First-principles data

BaZrNi₁₀ intermetallic in P6/mmm, +2% biaxial strain in the (0001) plane; PBEsol; average DOS within approximately ±0.4 eV of the Fermi level: 1.247 states/eV per atom; spin polarisation in the vicinity of the Fermi level: -36.29 %; largest local spin magnetic moment μ_spin: 0.383 μB
Cu2Cd5 in P63/mmc, +0.75% uniaxial strain along [0001]; r2SCAN; average DOS within approximately ±0.4 eV of the Fermi level: 0.245 states/eV per atom
Fe₃PtNi₈ intermetallic in Pmmm, +1.5% biaxial strain in the (001) plane; PBEsol; average DOS within approximately ±0.4 eV of the Fermi level: 0.921 states/eV per atom; spin polarisation in the vicinity of the Fermi level: -56.25 %; largest local spin magnetic moment μ_spin: 2.886 μB; E(ε) − E(0): 3.719 meV per atom; half-trace of the in-plane stress tensor (compression negative): 3.758 GPa
platinum nickel silicide (PtNi₃Si₈) in R3̄m; PBE; average DOS within approximately ±0.4 eV of the Fermi level: 0.299 states/eV per atom
tungsten tin oxide (WSn₃O₈) in Pmmm, +1% biaxial strain in the (100) plane, other dimensions held; PBEsol; average DOS within approximately ±0.4 eV of the Fermi level: 0.303 states/eV per atom; E(ε) − E(0): 2.044 meV per atom; half-trace of the in-plane stress tensor (compression negative): 3.127 GPa
hafnium titanium oxide (HfTi₅O₆) in P6̄; PBE; average DOS within approximately ±0.4 eV of the Fermi level: 0.169 states/eV per atom
lanthanum ruthenium platinum boride (La₂Ru₃Pt₃B₄) in P6/mmm, -1% biaxial strain in the (10-10) plane; optB88-vdW; average DOS within approximately ±0.4 eV of the Fermi level: 0.457 states/eV per atom
TiTaO4 in Cmc21; PBEsol; average DOS within approximately ±0.4 eV of the Fermi level: 0.329 states/eV per atom; spin polarisation in the vicinity of the Fermi level: 61.64 %; largest local spin magnetic moment μ_spin: 0.806 μB
titanium chromium aluminum nitride (Ti₂Cr₂AlN₃) in P6₃mc, -4.5% biaxial strain in the (0001) plane, other dimensions held; optB88-vdW; average DOS within approximately ±0.4 eV of the Fermi level: 0.624 states/eV per atom
hafnium cobalt germanide (Hf₄Co₇Ge₆) in Im3̄m; PBEsol; average DOS within approximately ±0.4 eV of the Fermi level: 0.442 states/eV per atom
Ta₃Co₈Al intermetallic in R3m; PBE; average DOS within approximately ±0.4 eV of the Fermi level: 1.318 states/eV per atom; spin polarisation in the vicinity of the Fermi level: -22.15 %; largest local spin magnetic moment μ_spin: 0.493 μB
molybdenum carbide (MoC) in P3m1, +3% biaxial strain in the (0001) plane; LDA (remark: doubtful: the average over energy may be far from the value at the Fermi level itself, and can even change the other way); average DOS within approximately ±0.4 eV of the Fermi level: 0.448 states/eV per atom
MoTa3O8 in Cm, at 6 GPa; r2SCAN; average DOS within approximately ±0.4 eV of the Fermi level: 0.211 states/eV per atom
RuCuAl₄ intermetallic in P2₁/m, -1.5% uniaxial strain along [001]; PBE; average DOS within approximately ±0.4 eV of the Fermi level: 0.406 states/eV per atom
magnesium copper sulfide (MgCuS₂) in P4mm; r²SCAN+rVV10 (remark: doubtful); average DOS within approximately ±0.4 eV of the Fermi level: 0.291 states/eV per atom
gallium arsenide (Ga₆As) in R3̄m; PW91; average DOS within approximately ±0.4 eV of the Fermi level: 0.307 states/eV per atom
MnFe₂PdNi₈ intermetallic in P4mm; WC; average DOS within approximately ±0.4 eV of the Fermi level: 0.839 states/eV per atom; spin polarisation in the vicinity of the Fermi level: -43.00 %; largest local spin magnetic moment μ_spin: 3.262 μB
Ge₅SnSiC₅ in Pm, +1% uniaxial strain along [010]; PBEsol; average DOS within approximately ±0.4 eV of the Fermi level: 0.136 states/eV per atom; E(ε) − E(0): 1.016 meV per atom; uniaxial stress (tension positive): 2.419 GPa
V2C in Fd-3m, on the lattice of Ti2C; PBEsol (remark: doubtful); average DOS within approximately ±0.4 eV of the Fermi level: 1.218 states/eV per atom
Si2CGe in Cm; r2SCAN; average DOS within approximately ±0.4 eV of the Fermi level: 0.131 states/eV per atom
Ti3V2Si3 in P63/mcm, -1.5% biaxial strain in the (10-10) plane; r2SCAN; average DOS within approximately ±0.4 eV of the Fermi level: 0.602 states/eV per atom; E(ε) − E(0): 6.947 meV per atom; half-trace of the in-plane stress tensor (compression negative): -5.306 GPa
Si₇C₄Ge₃ in R3m, at 6 GPa; PBE+D2; average DOS within approximately ±0.4 eV of the Fermi level: 0.238 states/eV per atom
W3NbS6Se2 in P3m1; PBE+D3(BJ) (remark: doubtful); average DOS within approximately ±0.4 eV of the Fermi level: 0.198 states/eV per atom
WTaS₂Se₂ in Pm; r2SCAN; average DOS within approximately ±0.4 eV of the Fermi level: 0.377 states/eV per atom
Ti4TaW3C4 in Cm, +1% biaxial strain in the (001) plane; r2SCAN; average DOS within approximately ±0.4 eV of the Fermi level: 0.608 states/eV per atom; E(ε) − E(0): 2.510 meV per atom; half-trace of the in-plane stress tensor (compression negative): 3.180 GPa
NiCr2Se4 in Fd-3m, +1.5% uniaxial strain along [001]; PBEsol (remark: doubtful); average DOS within approximately ±0.4 eV of the Fermi level: 0.548 states/eV per atom; spin polarisation in the vicinity of the Fermi level: 57.64 %; largest local spin magnetic moment μ_spin: 2.796 μB
InSb₅Al₂N₈ in I4̄m2; PBEsol; average DOS within approximately ±0.4 eV of the Fermi level: 0.432 states/eV per atom
Y₂Ru₂GeSi in Pmn2₁; RPBE; average DOS within approximately ±0.4 eV of the Fermi level: 0.676 states/eV per atom
Sn3C2Ge in P3m1; PBE; average DOS within approximately ±0.4 eV of the Fermi level: 0.194 states/eV per atom
lanthanum platinum oxide (La₄Pt₃O₁₀) in I4/mmm, on the lattice of La4Ni3O10; PBEsol; average DOS within approximately ±0.4 eV of the Fermi level: 0.164 states/eV per atom
LiNiP2O7 in C2, +1.6% biaxial strain in the (100) plane; PBEsol; average DOS within approximately ±0.4 eV of the Fermi level: 0.257 states/eV per atom; spin polarisation in the vicinity of the Fermi level: 53.19 %; largest local spin magnetic moment μ_spin: 0.840 μB; E(ε) − E(0): 3.454 meV per atom; half-trace of the in-plane stress tensor (compression negative): 3.332 GPa
nickel niobium sulfide (NiNb₂S₅) in Cmcm, -0.75% biaxial strain in the (010) plane; PBE+D3(BJ); average DOS within approximately ±0.4 eV of the Fermi level: 0.287 states/eV per atom; E(ε) − E(0): 1.162 meV per atom; half-trace of the in-plane stress tensor (compression negative): -1.157 GPa